Calculated properties

| Formula | Symmetry | System | Method | Result |
|---|---|---|---|---|
| Ge7S2Se2Te3 | Cm | Sn substituting for Ge (site 6 of 7), 1 in 28 | HSEsol | calculated widest band gap in the vicinity of the Fermi level 0.563 eV; calculated energy separation between the highest filled and lowest empty states 0.563 eV |
| tetragonal BaAuAl6 | P4/mmm | - | r²SCAN | a-axis length 4.457 Å; unit-cell parameter c 8.531 Å |
| monoclinic Cu2CdGeSTe3 | Cm | - | PET-MAD-S 1.6 (machine-learned potential) | V/N 26.2 Å^3/atom |
| MnCu4Sn | Cm | neutral O interstitial, 36-atom cell, from the pure elements | r²SCAN | defect formation enthalpy ΔH_f -0.58 eV |
| tetragonal La4RhPd | P4/mcc | neutral La vacancy, 24-atom host supercell, chemical potentials taken from the elemental phases | r²SCAN | defect formation enthalpy ΔH_f 1.18 eV |
| monoclinic TaMoCuAl8 | Cm | neutral Al vacancy (next to 8 Al, 2 Cu and 2 Ta), supercell size: 33 atoms | PBEsol | density of electronic states g(E) within roughly 0.4 eV on either side of the Fermi level 0.335 states/eV per atom |
| Cu2HfSSe2 | C2/m | (001) surface, 13.3 Å film | PBEsol | surface energy γ 0.44 J m⁻² |
| CaAl2O4 | P21/m | Nb substituting for Al (site 2 of 2), 1 in 8 | vdW-DF-cx | M_tot per cell 1.999 μB |